Compound & System & Theory & Remark & Result \\
\hline
chlorinated monoclinic HfO2(-111), with 2.3 terminal Cl and 6.9 bridging Cl per nm² & recoil ejection of Cl from the surface, kick along the outward normal to the Cl atom, which has 3 Cl-Hf bonds to the surface and lies 0.47 Å below the highest atom, 1.31 nm² cell at 0 K & r²SCAN molecular dynamics & not checked against measurements; the fragment may still share charge with the slab where its flight was stopped & outward kinetic energy left to the Cl once it has escaped (estimated after a recoil of 5.999 eV) 0.15 eV \\
monolayer MoS2 with 2.9 Cl per nm² added & recoil ejection of Cl from the surface, Cl recoil perpendicular to and away from the surface, site 4.29 Å below the outermost atom, 2 Cl–Mo surface bonds, cell area 1.40 nm², 0 K & r²SCAN molecular dynamics & not checked against measurements & outward kinetic energy left to the Cl once it has escaped (estimated after a recoil of 4.789 eV) 0.16 eV; outward kinetic energy left to the Cl once it has escaped (estimated after a recoil of 5.186 eV) 0.70 eV \\